DFT results

1. NbCo<sub>2</sub>Cu [Fm-3m, no. 225]: HSE03 (remark: doubtful: a missing or small moment may come from starting with too little spin, or none) elastic constant C<sub>44</sub> 136.3 GPa
2. B2NP [I-42d]: PET-OMAD-S (machine-learned potential) elastic constant C<sub>44</sub> 233.1 GPa, Poisson's ratio (Hill) 0.160, H<sub>V</sub> (empirical estimate) 30.89 GPa, speed of sound (longitudinal, polycrystalline) 12.49 km/s, transverse acoustic velocity v<sub>T</sub> in polycrystalline form 7.942 km/s, Debye characteristic temperature from elastic data 1273 K
3. Cd<sub>3</sub>Sn<sub>3</sub>S<sub>2</sub>Se<sub>4</sub> [P-3m1, no. 164]: PBEsol elastic constant C<sub>44</sub> 35.65 GPa, Poisson's ratio (Hill) 0.318, speed of sound (longitudinal, polycrystalline) 4.007 km/s, transverse acoustic velocity v<sub>T</sub> in polycrystalline form 2.068 km/s, Debye characteristic temperature from elastic data 241.4 K
4. HfSiSe [P4/nmm, no. 129]: PBEsol elastic constant C<sub>44</sub> 99.20 GPa, Poisson's ratio (Hill) 0.223, speed of sound (longitudinal, polycrystalline) 5.144 km/s, transverse acoustic velocity v<sub>T</sub> in polycrystalline form 3.071 km/s, Debye characteristic temperature from elastic data 389.3 K
5. Ni3CuAl2 [P3m1]: EAM (force field) (remark: doubtful: it relaxed to a cell whose proportions differ from the given one's by over 8%) elastic constant C<sub>44</sub> 33.36 GPa, Poisson's ratio (Hill) 0.313, speed of sound (longitudinal, polycrystalline) 4.580 km/s, transverse acoustic velocity v<sub>T</sub> in polycrystalline form 2.391 km/s, Debye characteristic temperature from elastic data 340.7 K
6. Sc<sub>2</sub>RuNi [Fm-3m, no. 225]: PBEsol elastic constant C<sub>44</sub> 61.86 GPa, Poisson's ratio (Hill) 0.312, speed of sound (longitudinal, polycrystalline) 5.741 km/s, transverse acoustic velocity v<sub>T</sub> in polycrystalline form 2.999 km/s, Debye characteristic temperature from elastic data 400.2 K
7. NbAu<sub>4</sub> [I4/m, no. 87]: PET-OMat-S (machine-learned potential) elastic constant C<sub>44</sub> 47.26 GPa, Poisson's ratio (Hill) 0.399, speed of sound (longitudinal, polycrystalline) 3.410 km/s, transverse acoustic velocity v<sub>T</sub> in polycrystalline form 1.399 km/s, Debye characteristic temperature from elastic data 180.5 K
8. Hf2TaInC [P4/mmm]: PBEsol elastic constant C<sub>44</sub> 57.41 GPa, Poisson's ratio (Hill) 0.318, speed of sound (longitudinal, polycrystalline) 4.529 km/s, transverse acoustic velocity v<sub>T</sub> in polycrystalline form 2.338 km/s, Debye characteristic temperature from elastic data 301.7 K
9. SrCaBiSbO6 [R3]: SevenNet-0 (machine-learned potential) elastic constant C<sub>44</sub> 51.46 GPa, highest Γ-point phonon frequency of the simulation cell 636.2 cm⁻¹, Poisson's ratio (Hill) 0.311, speed of sound (longitudinal, polycrystalline) 5.468 km/s, transverse acoustic velocity v<sub>T</sub> in polycrystalline form 2.865 km/s, Debye characteristic temperature from elastic data 387.7 K
10. Cd<sub>2</sub>ZnSeTe<sub>2</sub> [I-4m2, no. 119]: PET-MAD-S 1.6 (machine-learned potential) elastic constant C<sub>44</sub> 25.37 GPa, Poisson's ratio (Hill) 0.315, speed of sound (longitudinal, polycrystalline) 3.488 km/s, transverse acoustic velocity v<sub>T</sub> in polycrystalline form 1.812 km/s, Debye characteristic temperature from elastic data 192.7 K
11. YScAgIn [F-43m, no. 216]: PBEsol elastic constant C<sub>44</sub> 40.94 GPa, ħω_p (directional average) 2.772 eV, direction-averaged ρλ 19.45 10⁻¹⁶ Ω m², Poisson's ratio (Hill) 0.327, speed of sound (longitudinal, polycrystalline) 4.216 km/s, transverse acoustic velocity v<sub>T</sub> in polycrystalline form 2.139 km/s
12. CaMgGe [P63mc]: PBEsol elastic constant C<sub>44</sub> 44.81 GPa, Poisson's ratio (Hill) 0.180, speed of sound (longitudinal, polycrystalline) 5.317 km/s, transverse acoustic velocity v<sub>T</sub> in polycrystalline form 3.322 km/s, Debye characteristic temperature from elastic data 384.9 K
13. LuSc<sub>3</sub>N<sub>4</sub> [P-43m, no. 215]: PBEsol elastic constant C<sub>44</sub> 66.42 GPa, Poisson's ratio (Hill) 0.366, speed of sound (longitudinal, polycrystalline) 6.254 km/s, transverse acoustic velocity v<sub>T</sub> in polycrystalline form 2.878 km/s, Debye characteristic temperature from elastic data 393.5 K
14. AgHg<sub>2</sub>InS<sub>4</sub> [I-42m, no. 121]: PET-MAD-S 1.6 (machine-learned potential) elastic constant C<sub>44</sub> 17.18 GPa, Poisson's ratio (Hill) 0.404, speed of sound (longitudinal, polycrystalline) 3.354 km/s, transverse acoustic velocity v<sub>T</sub> in polycrystalline form 1.349 km/s, Debye characteristic temperature from elastic data 154.9 K
15. BaZn<sub>2</sub>Sn<sub>3</sub> [P6/mmm, no. 191]: PBEsol elastic constant C<sub>44</sub> 10.79 GPa, ħω_p (directional average) 6.899 eV, Drude ħω_p (ab-plane component) 6.633 eV, Drude plasma energy ħω_p along the c axis 7.401 eV, direction-averaged ρλ 11.12 10⁻¹⁶ Ω m², ab-plane ρ × λ 11.81 10⁻¹⁶ Ω m²
16. Cu<sub>2</sub>HgSiSe<sub>4</sub> [I-42m, no. 121]: PET-OMAD-S (machine-learned potential) elastic constant C<sub>44</sub> 32.76 GPa, Poisson's ratio (Hill) 0.346, speed of sound (longitudinal, polycrystalline) 3.923 km/s, transverse acoustic velocity v<sub>T</sub> in polycrystalline form 1.903 km/s, Debye characteristic temperature from elastic data 227.2 K